DFT results

Compound, Space group, System, Theory, Density of states within about 0.4 eV of the Fermi energy [states/eV per atom]
Y6Ge2Se3S, P-1, "point defect V_{Y}^0 (next to 2 Ge, 1 S and 3 Se), 36 atoms per supercell", HSE06, 0.200
WCr4Ga, F-43m, "Cd substituting for Ga, 1 in 4", MS2, 0.561